DFT results

| Formula | Space group | Method | Transverse speed of sound in a polycrystal [km/s] | Elastic Debye temperature [K] |
|---|---|---|---|---|
| MgZn3S2Te2 | Amm2 | PBEsol+D3(BJ) | 2.051 | 239.9 |
| In4BiSb3 | P-43m, #215 | r2SCAN | 1.873 | 188.2 |
| Sn3Ge3S3TeSe2 | Cm, #8 | PBEsol | 2.207 | 254.3 |
| Rb4Au2HCl | P2/m | PBEsol | 1.164 | 117.3 |